Simulation summary

Mn at the Σ3 (110) twist grain boundary in bcc Mo, substituting for Mo, 2.37 solute atoms per nm² | r2SCAN | shortest Mn-Mo distance 2.68 Å | Bader charge of the Mn solute 0.21 e | expansion normal to the boundary, relative to the clean one -0.04 Å